Computed values

Calculations on 119Sn Mössbauer spectroscopy of orthorhombic SnIr5Hf2 [Pbam, No. 55] with DFT (r2SCAN) yield a δ(Sn) relative to CaSnO3 or SnO2 of 1.17 mm/s, a tin quadrupole splitting Δ of 0.49 mm/s, a tin electric field gradient (Vzz) of 5.12 ×10²¹ V/m² and an asymmetry parameter of the electric field gradient at Sn of 0.98.

Calculations on 119Sn Mössbauer spectroscopy of tetragonal Sn2GaTi5 [I4/mcm, No. 140] with DFT (r2SCAN) yield a δ(Sn) relative to CaSnO3 or SnO2 of 1.66 mm/s, a tin quadrupole splitting Δ of -0.82 mm/s, a tin electric field gradient (Vzz) of 9.48 ×10²¹ V/m² and an asymmetry parameter of the electric field gradient at Sn of 0.54.

With r2SCAN+rVV10, we obtain for 119Sn Mössbauer spectroscopy of monoclinic Sn2Zr3Se8 [C2/m, No. 12] a δ(Sn) relative to CaSnO3 or SnO2 of 3.75 mm/s, a tin quadrupole splitting Δ of -0.70 mm/s, a tin electric field gradient (Vzz) of 8.23 ×10²¹ V/m² and an asymmetry parameter of the electric field gradient at Sn of 0.41.

Calculations on 119Sn Mössbauer spectroscopy of monoclinic SnAuCsSe3 [C2/m, No. 12] with r2SCAN+rVV10 yield a δ(Sn) relative to CaSnO3 or SnO2 of 1.64 mm/s, a tin quadrupole splitting Δ of -0.89 mm/s, a tin electric field gradient (Vzz) of 9.92 ×10²¹ V/m² and an asymmetry parameter of the electric field gradient at Sn of 0.74.